{"formula": "Sr3Cr2O6", "sg": "I4/mmm", "xc": "PET-OMat-S (machine-learned potential)", "c44 [GPa]": 51.37, "Voigt-Reuss-Hill Poisson ratio ν_VRH": 0.263, "polycrystalline longitudinal elastic wave velocity vl [km s⁻¹]": 6.360, "transverse wave speed cT in a polycrystalline solid [km s⁻¹]": 3.609, "θD from elastic constants [K]": 492.9}
{"formula": "HgZn3Se4", "sg": "P3m1, trigonal", "xc": "PET-OMAD-S (machine-learned potential)", "c44 [GPa]": 19.51, "Voigt-Reuss-Hill Poisson ratio ν_VRH": 0.325, "polycrystalline longitudinal elastic wave velocity vl [km s⁻¹]": 3.760, "transverse wave speed cT in a polycrystalline solid [km s⁻¹]": 1.916, "θD from elastic constants [K]": 221.9}
{"formula": "ScAlPAs", "sg": "P3m1, trigonal", "xc": "MACE-MPA-0 (machine-learned potential)", "c44 [GPa]": 9.98, "Voigt-Reuss-Hill Poisson ratio ν_VRH": 0.393, "polycrystalline longitudinal elastic wave velocity vl [km s⁻¹]": 5.405, "transverse wave speed cT in a polycrystalline solid [km s⁻¹]": 2.273, "θD from elastic constants [K]": 262.0}
{"formula": "LaScNi4In2", "sg": "P-6m2, hexagonal", "xc": "PET-OMat-S (machine-learned potential)", "c44 [GPa]": 32.18, "Voigt-Reuss-Hill Poisson ratio ν_VRH": 0.334, "polycrystalline longitudinal elastic wave velocity vl [km s⁻¹]": 4.218, "transverse wave speed cT in a polycrystalline solid [km s⁻¹]": 2.106, "θD from elastic constants [K]": 268.9}
{"formula": "WMoO6", "sg": "R3m", "xc": "MACE-MPA-0 (machine-learned potential)", "c44 [GPa]": 30.61, "Voigt-Reuss-Hill Poisson ratio ν_VRH": 0.341, "polycrystalline longitudinal elastic wave velocity vl [km s⁻¹]": 5.644, "transverse wave speed cT in a polycrystalline solid [km s⁻¹]": 2.774, "θD from elastic constants [K]": 379.1}
{"formula": "Ti4Mo4C3N", "sg": "I4mm", "xc": "MACE-MPA-0 (machine-learned potential)", "c44 [GPa]": 109.8, "Voigt-Reuss-Hill Poisson ratio ν_VRH": 0.283, "polycrystalline longitudinal elastic wave velocity vl [km s⁻¹]": 7.376, "transverse wave speed cT in a polycrystalline solid [km s⁻¹]": 4.058, "θD from elastic constants [K]": 585.3}
{"formula": "TlMgAlCl6", "sg": "P312, trigonal", "xc": "PET-OMat-S (machine-learned potential)", "c44 [GPa]": 6.83, "Voigt-Reuss-Hill Poisson ratio ν_VRH": 0.308, "polycrystalline longitudinal elastic wave velocity vl [km s⁻¹]": 3.221, "transverse wave speed cT in a polycrystalline solid [km s⁻¹]": 1.695, "θD from elastic constants [K]": 185.3}
{"formula": "Sc2CoAl8", "sg": "P4/mmm, tetragonal", "xc": "MACE-MPA-0 (machine-learned potential)", "c44 [GPa]": 78.23, "Voigt-Reuss-Hill Poisson ratio ν_VRH": 0.230, "polycrystalline longitudinal elastic wave velocity vl [km s⁻¹]": 7.660, "transverse wave speed cT in a polycrystalline solid [km s⁻¹]": 4.536, "θD from elastic constants [K]": 587.1}
{"formula": "NaAg3HfSe4", "sg": "P-43m, cubic", "xc": "PBEsol", "c44 [GPa]": 7.24, "polycrystalline longitudinal elastic wave velocity vl [km s⁻¹]": 2.922}
{"formula": "CaLa2AlO", "sg": "P4/mmm, tetragonal", "xc": "SevenNet-0 (machine-learned potential)", "c44 [GPa]": 27.73, "Voigt-Reuss-Hill Poisson ratio ν_VRH": 0.319, "polycrystalline longitudinal elastic wave velocity vl [km s⁻¹]": 4.442, "transverse wave speed cT in a polycrystalline solid [km s⁻¹]": 2.292, "θD from elastic constants [K]": 263.4}
{"formula": "Zr3Ta3SiAs2", "sg": "P-62m, hexagonal", "xc": "SevenNet-0 (machine-learned potential)", "c44 [GPa]": 42.05, "Voigt-Reuss-Hill Poisson ratio ν_VRH": 0.393, "polycrystalline longitudinal elastic wave velocity vl [km s⁻¹]": 4.448, "transverse wave speed cT in a polycrystalline solid [km s⁻¹]": 1.865, "θD from elastic constants [K]": 237.8}
{"formula": "MgYFe4", "sg": "F-43m, cubic", "xc": "HSE06", "c44 [GPa]": 58.11, "largest local magnetic moment (spin contribution) [μB]": 3.012, "Voigt-Reuss-Hill Poisson ratio ν_VRH": 0.247, "polycrystalline longitudinal elastic wave velocity vl [km s⁻¹]": 5.138, "transverse wave speed cT in a polycrystalline solid [km s⁻¹]": 2.977, "θD from elastic constants [K]": 384.4}
{"formula": "CoGaGe", "sg": "F-43m, cubic", "xc": "PBEsol", "c44 [GPa]": 49.86, "Voigt-Reuss-Hill Poisson ratio ν_VRH": 0.355, "polycrystalline longitudinal elastic wave velocity vl [km s⁻¹]": 5.082, "transverse wave speed cT in a polycrystalline solid [km s⁻¹]": 2.411, "θD from elastic constants [K]": 331.8}
{"formula": "TiTaGaC", "sg": "P-3m1, trigonal", "xc": "MACE-MPA-0 (machine-learned potential)", "c44 [GPa]": 118.8, "Voigt-Reuss-Hill Poisson ratio ν_VRH": 0.241, "polycrystalline longitudinal elastic wave velocity vl [km s⁻¹]": 5.834, "transverse wave speed cT in a polycrystalline solid [km s⁻¹]": 3.407, "θD from elastic constants [K]": 465.4}
{"formula": "HfNb2Mo3", "sg": "P4/mmm, tetragonal", "xc": "PET-OMAD-S (machine-learned potential)", "c44 [GPa]": 31.24, "Voigt-Reuss-Hill Poisson ratio ν_VRH": 0.387, "polycrystalline longitudinal elastic wave velocity vl [km s⁻¹]": 4.659, "transverse wave speed cT in a polycrystalline solid [km s⁻¹]": 1.998, "θD from elastic constants [K]": 262.6}
{"formula": "Cd3Hg2S3Se2", "sg": "R3m, rhombohedral", "xc": "Stillinger-Weber (force field)", "c44 [GPa]": 27.65, "Voigt-Reuss-Hill Poisson ratio ν_VRH": 0.276, "polycrystalline longitudinal elastic wave velocity vl [km s⁻¹]": 3.957, "transverse wave speed cT in a polycrystalline solid [km s⁻¹]": 2.200, "θD from elastic constants [K]": 245.9}